{"compound": "β-phase Ga2O3 (C2/m) at a doping level of 1.6×10²¹ cm⁻³ (Mn substituting for 4.17% of the Ga atoms)", "system": "neutral dopant in a periodic supercell, site coordinated by 6 O, undoped r2SCAN lattice parameters, Cs site symmetry, without SOC", "method": "HSE06 on r²SCAN geometries", "remark": "not checked against measurements; another form is close in energy, and other methods may prefer it", "calculated mean energy of the lowest majority-spin Mn d gap level relative to the VBM [eV]": 1.24, "calculated bottom of the lowest majority-spin Mn d level in the gap (above the valence band edge) [eV]": 1.15, "calculated top of the lowest majority-spin Mn d-derived in-gap level above the valence band maximum [eV]": 1.32, "occupancy of the lowest-lying majority-spin Mn d gap state [%]": 100, "share on Mn of the lowest majority-spin Mn d level in the gap [%]": 46}